Within rVV10, a sheet of HfPt2S2Se4 (C2/m) (1 layer) is found to have a calculated Eg^dir of 1.119 eV.